{"formula": "Al2Ti", "sg": "No. 59", "case": "+1.5% (001) biaxial strain, out-of-plane dimension fixed", "xc": "PBEsol", "density of states within about 0.2 eV of the Fermi level [states/eV per atom]": 0.711, "energy relative to the unstrained cell [meV/atom]": 4.503, "mean in-plane stress, positive in tension [GPa]": 3.166}
{"formula": "CdMn3Se2Te2", "sg": "R3m", "case": "at 0.5 GPa", "xc": "HISS", "remark": "not the ground state", "net moment [μB/atom]": 1.88}